Computed values

r²SCAN run on LaWMoSi₂C (space group Pmmm, No. 47) finished: elastic constant C44 = 101 GPa, elastic constant C55 = 98.0 GPa, elastic constant C66 = 102 GPa
r²SCAN run on CsBe₂P₃O₁₀ (space group C2/c, No. 15) finished: absolute value of the nuclear quadrupole coupling constant of beryllium = 0.212 MHz, highest-frequency Be NQR line = 0.111 MHz
r²SCAN+U run on Tl₃Mn₂CrF₉ (space group C2/m, No. 12) finished: me* (DOS) = 0.50 m_e, effective DOS Nc (T = 300 K) = 9e+18 per cm³, splitting between the lowest CB and the next like-spin CB = 0.44 eV, hole eff. mass = 49 m_e, density of states effective mass of holes = 17 m_e, valence-band effective DOS at 300 K = 1.7e+21 per cm³
r²SCAN run on La2ZnSn (space group P21/m) finished: formation energy from the elements = -0.65 eV per atom